| compound | system | theory | remark | result |
|---|---|---|---|---|
| thermal ALD of Rh on Rh(111) from [RhCl(CO)2]2, then (CH3)2NNH2 | doses: 10 Pa for 2 s then 100 Pa for 10 s, with 5 s purges | a mean-field microkinetic model on RPBE//rev-vdW-DF2 (worse than guessing on published processes) | this model missed its lab check; the model has no sink for the precursor's carbon, so any that stays limits growth; no growth of Rh; that may be false, as this functional puts deposition too far uphill | net GPC (Rh, 100 °C) 0.0060 atoms/nm² |
| thermal ALD of RhSi on Si-terminated MnP-type RhSi(011) (axes b < a < c) from Rh(Me-amd)(CO)2, then SiH4 | doses: 10 Pa for 2 s then 100 Pa for 10 s, with 5 s purges, Me-amd: N,N'-dimethylacetamidinate | a mean-field microkinetic model on rev-vdW-DF2 (worse than guessing on published processes) | this model missed its lab check; growth from the precursor alone may be false; the precursor already loosens a ligand as it lands; the model has no sink for the precursor's carbon, so any that stays limits growth; no growth of RhSi, with solid C favoured; that may be false, as this functional puts deposition too far uphill | net GPC (Rh, 100 °C) 0.00 atoms/nm²; net GPC (Si, 100 °C) 0.00 atoms/nm² |